Calculated properties

periclase (MgO), F-Ga pair (FO–GaMg), charge +1, spin 1/2, about C4v symmetry, nucleus: Mg with 1 F at 1.95 Å and 5 O at 1.99 to 2.10 Å, 4.49 Å from the atom with the most spin
functional: hybrid DFT (HSE06)
remark: this charge is never the stable one; the isotropic part lacks core polarization
²⁵Mg A-tensor eigenvalue closest to zero: -2.55 MHz
magnesium-25 hyperfine interaction along the principal axis of second-strongest coupling: -2.55 MHz
²⁵Mg principal hyperfine coupling constant of largest magnitude: -3.17 MHz